Computed values

Crystal  Space group  System  Method  Result
In2AlAs3  No. 119  under biaxial strain of -3.6% in the (110) plane, other dimensions fixed  HSE06@PBE  theoretical smallest direct gap 1.108 eV
BaSrNiSbO6  No. 216  -  MACE-MPA-0 (machine-learned potential)  lowest zone-centre optic mode frequency (negative when imaginary) -94.02 cm-1